Simulation summary

According to PBEsol, an isolated sheet of PtSSe (in-plane strain: -2%, biaxial) (remark: doubtful) has an ionization potential of 6.3 eV.
According to HSE06@PBE, an isolated sheet of SSb2Te2 (in-plane strain: +1.5%, biaxial) (remark: doubtful) has an ionization potential of 5.9 eV.
According to r²SCAN, a sheet of GaTe has an ionization potential of 5.5 eV.
At the PBE level, an isolated sheet of HfSe4Zr shows an ionization potential of 5.6 eV.
At the PBE level, an isolated sheet of AlPS4 shows an ionization potential of 6.2 eV.
At the PBE0@PBE level, an isolated sheet of BaIn2Te4 shows an ionization potential of 6.4 eV.
At the rSCAN level, an isolated sheet of O4PbSn3 (in-plane uniaxial ε = +1.6%, ⊥ shortest lattice translation) (remark: doubtful) shows an ionization potential of 5.7 eV.
At the HSE06@PBE level, an isolated sheet of GeS (uniaxial Δa/a_0 = +1.5% at fixed transverse dimensions, with a the shortest lattice vector) shows an ionization potential of 5.6 eV.
At the PBEsol level, an isolated sheet of Se6SnTiZr (in-plane strain: +1.2%, biaxial) shows an ionization potential of 5.7 eV.
According to rSCAN, an isolated sheet of Ge2SeTe (uniaxial strain of -1% parallel to the shortest primitive vector) (remark: doubtful) has an ionization potential of 4.5 eV.
At the r²SCAN level, a sheet of PbO (+2% uniaxial strain along a shortest lattice vector) shows an ionization potential of 5.1 eV.
According to PBEsol, an isolated sheet of GeS4Sn (keeping the GeSnSe4 lattice) has an ionization potential of 6.8 eV.
At the LDA level, an isolated sheet of Hf2S2SeTe (in-plane strain: +1.5%, biaxial) (remark: doubtful) shows an ionization potential of 5.9 eV.
According to PW91, an isolated sheet of Hf6S10SeTe (in-plane strain: +1%, biaxial) (remark: doubtful) has an ionization potential of 6.0 eV.
According to PBE, an isolated sheet of AuBr2CuO4 has an ionization potential of 6.5 eV.
According to PBE, a sheet of Bi3SbS6 (remark: doubtful) has an ionization potential of 6.1 eV.
At the PBE level, an isolated sheet of BiGeSbTe4 (in-plane strain: +1.2%, biaxial) (remark: doubtful) shows an ionization potential of 5.3 eV.
At the rSCAN level, a sheet of MoSTe (remark: doubtful) shows an ionization potential of 5.7 eV.
According to r²SCAN, an isolated sheet of GeSe (remark: doubtful) has an ionization potential of 5.9 eV.
According to r²SCAN, an isolated sheet of Cl2Hf4P2SSe3 (remark: doubtful) has an ionization potential of 5.5 eV.
At the MS2 level, an isolated sheet of Br4HgZn (keeping the CdZnBr4 lattice) shows an ionization potential of 6.9 eV.
At the PBE level, an isolated sheet of AsB shows an ionization potential of 4.9 eV.
According to PW91, an isolated sheet of SeTeV (remark: doubtful) has an ionization potential of 5.3 eV.
According to PBE, a sheet of InGa5Te5Se (+2.25% biaxial strain in its plane) (remark: doubtful) has an ionization potential of 5.4 eV.